DFT results

an interstitial H atom near the interface of a HfO2 layer on Si(001) (3.7 Å into the Si from interface 1, the upper (001) face of Si against HfO2, bonded to 2 Si at charge +1, bonded to 1 Si at charge -1) was studied in hybrid DFT (HSE06) (remark: one site in one model; its depth differs with its charge; this method missed its lab check), where its energy of the +1/-1 charge transition level above the valence-band maximum of silicon equals 0.81 eV, its separation of the Si conduction-band bottom from the +1/-1 charge-state transition level, E_CBM − ε equals 0.32 eV, its E(+1/-1) − EV, with EV of amorphous HfO2 equals 3.02 eV and its separation between the amorphous HfO2 conduction-band edge and the +1/-1 trap level, EC − Et equals 2.53 eV.
a regular Si-Si bond with added 2 F near the interface of SiO2 on Si(001) (model 2) (1.9 Å into the Si from interface 1) was studied in hybrid DFT (HSE06) (remark: one site in one model; a metastable level; the defect moves or rebonds away from this site; this method missed its lab check), where its energy of the +2/+1 charge transition level above the valence-band maximum of silicon equals 0.85 eV.
Within hybrid DFT (HSE06), an interstitial H atom near the interface of a Si4O5N2 layer on Si(001) (1.3 Å into the Si from interface 1, bonded to 1 Si at charge +1, bonded to 1 Si at charge -1) (remark: one site in one model; one charge is only metastable; includes a wider rearrangement of the stack; a lower state of another sort isn't counted; its depth differs with its charge; this method missed its lab check) is found to have an energy of the +1/0 charge transition level above the valence-band maximum of silicon of 1.27 eV, a separation of the Si conduction-band bottom from the +1/0 charge-state transition level, E_CBM − ε of -0.14 eV, an E(+1/0) − EV, with EV of amorphous Si4O5N2 of 3.76 eV and a separation between the amorphous Si4O5N2 conduction-band edge and the +1/0 trap level, EC − Et of 2.24 eV.
an N dangling bond (backed by two Si) with added H near the interface of Si3N4 on Si(001) (0.7 Å into the Si from interface 1) was studied in HISS (remark: one site in one model; a lower structure may be missing; includes a wider rearrangement of the stack; the same calculation in HSE06 missed its lab check), where its energy of the +2/0 charge transition level above the valence-band maximum of silicon equals 0.24 eV.
Within DFT (r2SCAN), V_N defect in the interface region of Si2N2O on Si(001) (0.7 Å into the amorphous Si2N2O from interface 2, at a site bonded to 3 Si) (remark: one site in one model; one charge is only metastable; the defect moves or rebonds away from this site; the same calculation in HSE06 missed its lab check) is found to have an energy of the +1/0 charge transition level above the valence-band maximum of silicon of 0.92 eV, an energy of the +1/-1 charge transition level above the valence-band maximum of silicon of 0.85 eV and an energy of the 0/-1 charge transition level above the valence-band maximum of silicon of 0.78 eV.
a near-interface Si dangling bond (two Si neighbors and one O neighbor) in the HfO2/nitrided SiO2 gate stack on Si(001) (0.4 Å into the Si from interface 1, the upper (001) face of Si against SiO2) was studied in HISS (remark: one site in one model; one charge is only metastable; the same calculation in HSE06 failed its lab check), where its energy of the 0/-1 charge transition level above the valence-band maximum of silicon equals 1.48 eV.
Within hybrid DFT (HSE06), a Ge vacancy (V_Ge) near the interface of a coherent Si0.75Ge0.25 film on Si(001) (4.9 Å into the Si0.75Ge0.25 from interface 1, at a site bonded to 1 Ge + 3 Si) (remark: one site in one model; this method missed its lab check) is found to have an energy of the -1/-2 charge transition level above the valence-band maximum of silicon of 0.98 eV and a separation of the Si conduction-band bottom from the -1/-2 charge-state transition level, E_CBM − ε of 0.15 eV.
Within HISS, an O vacancy near the interface of Hf0.5Zr0.5O2/SiO2 on the Si(001) substrate (4.7 Å into the amorphous Hf0.5Zr0.5O2 from interface 3, the second interface of SiO2 with Hf0.5Zr0.5O2, at a site bonded to 2 Hf + 1 Zr) (remark: one site in one model; a metastable level in HSE06; the glass itself may hold the carrier; includes a wider rearrangement of the stack; not converged with the cell's size; the same calculation in HSE06 missed its lab check) is found to have an energy of the +1/0 charge transition level above the valence-band maximum of silicon of 0.85 eV.